Computed values

Compound  Symmetry  experiment  Functional  Result
Rb2BaPa2S7  I4/mmm  -  r2SCAN+rVV10  E above hull 10 meV per atom; cohesive energy per atom 5.17 eV per atom; ρ 4.49 g/cc; ΔHf (incl. SOC) -1.920 eV per atom
Mg2B2O5  P1, No. 1  Mg2B2O5 (suanite, P21/c): density = 2.91 g/cm³ (measured specific gravity)  r²SCAN  E above hull 74 meV per atom; cohesive energy per atom 6.11 eV per atom; ρ 2.80 g/cc
Rb2MgMnH6  P-3m1, No. 164  -  r²SCAN  E above hull 8 meV per atom; cohesive energy per atom 2.30 eV per atom; ρ 2.75 g/cc
Rb2AgSbS4  P2_1/c, No. 14  -  r2SCAN+rVV10  E above hull 0.0 meV per atom; cohesive energy per atom 3.28 eV per atom; ρ 3.87 g/cc; ΔHf (incl. SOC) -0.787 eV per atom